DFT results

## Hf2Co2SbAs [I-42d]
r2SCAN results
magnetic moment: 0.00 μB/atom

## ThCo₃ [Cmcm]
r2SCAN results
magnetic moment: 1.06 μB/atom

## NbFeGa₂ [Pbam]
r2SCAN results
magnetic moment: 0.00 μB/atom

## LaTcRuSi₂ [I-4m2]
r2SCAN results
magnetic moment: 0.00 μB/atom

## BaPtSb [P-6m2]
r2SCAN results
magnetic moment: 0.00 μB/atom

## TiSnF₈ [Cmmm]
r2SCAN+rVV10 results
magnetic moment: 0.00 μB/atom

## Ga₄Sb₃S₄ [P312]
r2SCAN+D4 results
magnetic moment: 0.00 μB/atom

## Pd₅In₂Al [Pbam]
r2SCAN results
magnetic moment: 0.00 μB/atom

## K4CuCl5 [C2/m]
r2SCAN results
magnetic moment: 0.00 μB/atom

## Ni7CuSi16 [Fm-3m]
r2SCAN results
magnetic moment: 0.00 μB/atom

## Ca7Mn16BeAs16 [Cm]
r2SCAN results
magnetic moment: 0.00 μB/atom

## ScSbSe3 [C2/c]
r2SCAN+rVV10 results
magnetic moment: 0.00 μB/atom

## Sc₂V₅O₈ [Immm]
HSE06 results
magnetic moment: 0.00 μB/atom

## VO₂F [Cc]
r2SCAN+rVV10 results
magnetic moment: 0.00 μB/atom

## SmTaON₂ [P2₁2₁2₁]
r2SCAN results
remark: 4f moments left out
magnetic moment: 0.00 μB/atom

## Nd₂Se₃ [Pnma]
r2SCAN results
remark: 4f moments left out
magnetic moment: 0.00 μB/atom